a-SiO₂ slab with 4.1 surface OH per nm², reaction [C2H2N3]* + HfCp(NMe2)3 → NMe2* + [C2H2N3]Hf(C5H5)(NMe2)2 (HfCp(NMe2)3 = (cyclopentadienyl)tris(dimethylamido)hafnium) at a full inhibitor layer of 1,2,4-triazole (bound by triazole + OH* → C2H2N3* + H2O; 3.4 per nm²), less one molecule per cell,, 1.45 nm² surface unit cell by HSE06-D3(BJ)//r2SCAN+rVV10 (remark: not checked against measurements; one patch of a glass that a learned potential made; the slab has a lower form) -> reaction energy (from the separated reactants to the separated products) -0.71 eV